DFT results

hybrid DFT (HSE06) run on InAl2Ga2P3As2 (space group Cm) finished: theoretical band-gap energy = 2.20 eV